First-principles data

Within transition-state theory on r2SCAN+rVV10, MoO2Cl2 adsorbed on a full inhibitor layer of bis(dimethylamino)dimethylsilane (bound by SiMe2(NMe2)2 → SiC6H17N2* + ½ H2; 1.2 per nm²) on clean Pt(111) (1.67 nm² cell, gas at 10 Pa) (remark: not checked against measurements; with estimated vibrations) is found to have a log10 of the equilibrium fractional coverage by the intact molecule at 400 °C, ignoring reactions of -1.2.
Zn$_{i}$ in α-silicon nitride (space group P31c, no. 159) was studied in r2SCAN (remark: the guest may have taken a host atom's site), where its minimum Zn–N interatomic distance in charge state -3 equals 1.92 Å and its minimum Zn–N interatomic distance in charge state -4 equals 1.97 Å.
the reaction COOH* → CO* + OH* on Si-terminated TaSi2(10-12) was studied in rev-vdW-DF2 (remark: the surface itself rearranges), where its C-O bond length in the transition state (breaking bond) equals 1.53 Å, its imaginary frequency of the transition state (magnitude, rigid slab) equals 137 1/cm, its net Bader charge of the adsorbate at the transition state equals -1.05 e and its ZPE correction to E$_{a}$,fwd equals -0.06 eV.
gaseous MoBr(CO) (name: bromo(carbonyl)molybdenum) was studied in PBE0-D3(BJ)//ωB97X-D3(BJ) (remark: not checked against measurements), where its vertical ionization potential equals 8.40 eV, its adiabatic ionization potential equals 8.00 eV, its electron affinity at the fixed neutral geometry equals 1.22 eV, its adiabatic electron affinity (AEA) equals 1.53 eV and its VDE of the anion equals 1.84 eV.
Within HSE06, substitutional Ga on the Ge site in a freestanding puckered GeS monolayer (remark: a lower bound, as the guest's own compounds aren't counted; not checked against measurements) is found to have an E$_{f}$(q = 0), Ge-rich, μ_Ga = μ(solid Ga) of 0.10 eV and an E$_{f}$(q = 0), S-rich, μ_Ga = μ(solid Ga) of -0.34 eV.
Within RPBE//rev-vdW-DF2, SiBr$_{2}$_ads → SiBr_ads + Br_ads on silicon-terminated Mo$_{3}$Si(110) (remark: not checked against measurements) is found to have a ΔE of reaction with adsorbates at infinite separation of -0.13 eV.
The (331) surface plane of platinum dialuminide (PtAl$_{2}$) (space group Fm-3m, no. 225) (outer planes as cut: Al/Pt/Al/Al at depths of 0.0/0.3/0.7/1.4 Å) was studied in rev-vdW-DF2 (remark: not checked against measurements), where its surface energy γ equals 1.49 J/m^2.
Within ωB97M-V//ωB97X-D3(BJ), the gas-phase dissociation GeMe3(OSiMe3)⁺ → GeMe3⁺ + OSiMe3 (remark: not checked against measurements) is found to have a dissociation energy at 0 K of 2.21 eV.
S$_{O}$ in monoclinic hafnium dioxide (space group P2$_{1}$/c, no. 14) (threefold O site, neutral, S relaxed off the site, averaged over directions) was studied in PBEsol (partly with r2SCAN force constants) + T-matrix and Boltzmann transport (remark: the same calculation in r2SCAN missed its lab check; the host's anharmonic force constants fit less well than usual), where its defect concentration for a 10% reduction in lattice thermal conductivity at 300 K equals 6.2e+19 cm^-3.
the N_O defect in a-In-Ga-Zn-O with a cation ratio of In:Ga:Zn = 4:1:1 (at an O site originally bonded to In at 2.12 Å, In at 2.15 Å, In at 2.17 Å, In at 2.20 Å) was studied in HISS (remark: a learned potential made the glass; not checked against measurements, and a related check on crystals missed; one site in one model), where its (−1/+1) transition level below the conduction band equals 1.15 eV and its (−1/+1) transition level above the valence band equals 1.83 eV.
Hf$_{0.5}$Zr$_{0.5}$O$_{2}$ in the monoclinic P21/c structure with 6.25% O-site vacancies, uncompensated (stress-free, one quasi-random Hf16Zr16O60 cell) was studied in LDA (remark: not checked against measurements), where its mean static k value at fixed strain equals 19.8, its mean high-frequency relative permittivity equals 6.54, its minimum principal static dielectric constant (clamped, constant strain) equals 16.8, its intermediate principal static dielectric constant (strain-clamped) equals 20.0 and its largest principal static ε$_{r}$ at constant strain equals 22.8.
Within LAK on r2SCAN geometries, an O atom (bonded to 3 In; 2.33 Å from the defect) at interstitial H (charge +1; as a hydroxyl; nearest metals In at 2.7 Å, In at 2.7 Å, In at 2.7 Å, In at 2.8 Å and In at 2.9 Å) in In$_{2}$O$_{3}$ in the amorphous phase (remark: such values missed their lab check; a learned potential made the glass) is found to have a ¹⁷O QCC (C_Q) of 4.68 MHz.
Within harmonic transition-state theory on RPBE//rev-vdW-DF2, CCN* -> C2* + N* on RhSi(011) with the MnP structure, Si-terminated, in the b < a < c setting is found to have a log₁₀ of the forward rate constant k$_{f}$ (s⁻¹) at 200 °C of -14.4, a log₁₀ of the forward rate constant k$_{f}$ (s⁻¹) at 300 °C of -9.6, a log₁₀ of the forward rate constant k$_{f}$ (s⁻¹) at 400 °C of -6.3 and a log10 of the reverse rate coefficient in s⁻¹ per surface site at 300 °C, for unit coverages of the reacting species of 1.3.
parallel-stacked 4-layer WS$_{2}$ with an AbA BcB AbA BcB sequence (sites lettered from the bottom, anions in capitals, in an applied vertical field D/ε0, positive upward, atoms held fixed, steps are vacuum above minus below, without the applied field's own drop) was studied in rev-vdW-DF2 (remark: not checked against measurements), where its potential step at an applied field of 2 V/nm equals 4098.8 mV.
Within r2SCAN+rVV10, rearranged bare β-Ga$_{2}$O$_{3}$(010) after HBr adsorption to a coverage of 5.1 nm⁻² (1.37 nm² cell) (remark: a rebuilt layer, which a real surface needn't reach; from a provisional projection) is found to have a mean ICOHP for H-O pairs where the added H binds to 1 O of -8.84 eV and an ICOBI_avg (H–O) for added H with 1 H–O bonds of 0.74.
the gas-phase reaction Hf(CH3O)(MeCp)2(CH3) → Hf(CH3O)(MeCp)(CH3) + MeCp was studied in a collision-limit estimate on ωB97M(2)//PBE0-D3(BJ) with Lindemann falloff (remark: not checked against measurements), where its log₁₀ k$_{ub}$ (s⁻¹), upper bound at T = 300 °C and p(N$_{2}$) = 100 Pa equals -15.5.
Within ωB97M-V//r2SCAN+rVV10, BMe3 adsorbed on Si0.5Ge0.5(100)-(2×1), with one H on each dimer atom (coverage 0.82 per nm², intact) (remark: not checked against measurements; one random arrangement of the alloy) is found to have an electronic adsorption energy ΔE$_{ads}$, exothermic negative of -0.38 eV.
Within DD-PBE0, missing oxygen atom in a low-density amorphous InGaZnO$_{4}$ network of 4.75 g/cm³ (mean over sites, Fermi level at the conduction band minimum, against ½O2) (remark: a learned potential made the glass; not checked against measurements) is found to have a formation energy in charge state +2 of 5.52 eV and a formation energy in charge state 0 of 3.41 eV.
An In atom (bonded to 6 O at 2.09 to 2.42 Å; 6.1 Å into the amorphous InGaZnO4 from the interface) in a stack of SiO$_{2}$ on InGaZnO$_{4}$ (both amorphous, model 2) was studied in HSE06 (remark: one small model of the interface), where its ground-state IAO charge of In equals 1.23 e.
Within r2SCAN, H interstitial in amorphous In-Ga-Zn-O (In:Ga:Zn = 1:1:2) (162-atom sample no. 3, Fermi level at the conduction band minimum, against ½H2) (remark: a learned potential made the glass; the activation energy is too high, to judge by measurements) is found to have a sum of the lowest formation energy and the long-range migration barrier, charge +1 of -0.01 eV.
Within DD-r2SCAN, Cl$_{C}$ in 4H-silicon carbide (on the hexagonal site of C, net spin 1 μB at charge 0 and 0 μB at charge -1) (remark: such values missed their lab check) is found to have an E$_{abs}$ for electron photoemission to the conduction band from q = -1 (vertical) of 1.10 eV, a vertical emission energy for radiative hole capture at charge state -1 of 2.40 eV and an E$_{abs}$ for hole photoemission to the valence band from q = 0 (vertical) of 3.48 eV.
Within HSE06 on r2SCAN geometries (VASP), cadmium on a gallium site at an antiphase domain boundary lying on (110) in gallium(III) arsenide (GaAs) (space group F-43m, no. 216) (after sliding sideways from the ideal structure, charge -1) (remark: not checked against measurements; the reference site may not be converged) is found to have a segregation energy at the site closest to the fault plane (negative = bound) of 0.295 eV and a minimum segregation energy among sites near the fault, negative if attractive of -0.114 eV.
Within rev-vdW-DF2, AlF$_{2}$ on Rh(111) is found to have a net adsorbate charge (Bader partitioning of the electron density) of 0.56 e, an adsorbate-induced work function change, one adsorbate per 1.01 nm² of 0.69 eV and a highest harmonic vibrational frequency of the adsorbate of 823 1/cm.
gaseous CHClI (name: chloroiodomethyl radical) was studied in r2SCAN-D4//ωB97X-D3(BJ) (remark: not checked against measurements), where its vertical ionization potential equals 8.15 eV, its electron affinity at the fixed neutral geometry equals 0.42 eV, its adiabatic electron affinity (AEA) equals 1.53 eV and its VDE of the anion equals 2.42 eV.